B3 zinc(II) oxide
functional: DFT (PBEsol)
elastic stiffness constant C44: 64.17 GPa
Poisson's ratio (Voigt–Reuss–Hill average): 0.375
longitudinal acoustic velocity (polycrystalline average): 5.889 km s⁻¹
speed of sound (shear waves, polycrystal): 2.633 km s⁻¹
elastic-constant Debye temperature T_D: 388.0 K
measured: ZnO (P63mc): Poisson's ratio = 0.34, longitudinal speed of sound = 6.4 km/s (300 K), transverse speed of sound = 2.84 km/s (293 K); ZnO (wurtzite, P63mc): Debye temperature = 416 K (calorimetric, low-temperature limit)

cristobalite-type boron phosphate (I-4, #82)
functional: PET-OMAD-S (machine-learned potential)
elastic stiffness constant C44: 64.62 GPa
Poisson's ratio (Voigt–Reuss–Hill average): 0.103
longitudinal acoustic velocity (polycrystalline average): 7.030 km s⁻¹
speed of sound (shear waves, polycrystal): 4.676 km s⁻¹
elastic-constant Debye temperature T_D: 690.6 K

In3N2P (P3m1, #156)
functional: DFT (PBEsol)
remark: doubtful
phonon-limited in-plane resistivity ρ_ab at 300 K: 39.75 micro-ohm cm
c-axis electron-phonon resistivity at 300 K: 75.78 micro-ohm cm
electron-phonon coupling constant λ: 0.187
electron mean free path (EMFP) at 300 K: 23.23 nm

MoVTiC2 (R3m, #160)
functional: DFT (LDA)
density of states within about 0.2 eV of the Fermi energy: 0.416 states/eV per atom

PdPtSn2 (P-3m1)
functional: DFT (r2SCAN)
elastic-constant Debye temperature T_D: 232.5 K

lithium metasilicate (Li2SiO3) (Cmc2_1, #36)
functional: DFT (PBEsol)
formation energy: -2.62 eV per atom
measured: formation enthalpy = -1648.1 kJ/mol (298 K)

LiPN2 (I-42d, #122), under uniaxial strain of +2% in the [100] direction
functional: AM05
remark: doubtful
m_h* (harmonic average over directions): 1.159 m_0

ScAlN2 (R3m), +1% uniaxial strain along [1-100]
functional: DFT (PBEsol)
⟨ε_⊥⟩: -0.282 %